Computed values

compound  case  theory  remark  quadrupole coupling C_Q of ⁶⁷Zn [MHz]  field-gradient asymmetry η
am-InGaZnO4  Zn atom (bonded to 4 O; 3.38 Å from the defect) at an O vacancy (charge +2; the missing O was bonded to 2 Ga and 1 Zn; nearest metals Ga at 2.1 Å, Zn at 2.2 Å, Ga at 2.6 Å, Zn at 3.0 Å and In at 3.2 Å)  r2SCAN  such values missed their lab check; a learned potential made the glass  29.6  0.66